First-principles data

We ran r²SCAN+rVV10 on the band of the bend of OH bonded to Si (mixed with the rock of CH3 bonded to Si; 2 modes per cell) on α-cristobalite SiO2(101) with 2.4 OSiMe3 and 2.4 OH per nm² (1.6 nm² cell) (remark: such values missed their lab check in r2SCAN+rVV10; one of several forms of this termination; less sure, as it couples to atoms that were held) and found that its harmonic wavenumber (intensity-weighted mean) is 844 cm-1.